DFT results

diffusion of the interstitial O along the coincidence interface of Al3Sc(111) with two sheets of graphene, 3:16 coincidence cell, 30° rotation, graphene strained 1.8% and 1.8% | rev-vdW-DF2 (remark: the same calculation in r2SCAN missed its lab check; an idealized interface) | segregation energy of the defect from the Al3Sc lattice interior (negative = trapped at the boundary): -1.42 eV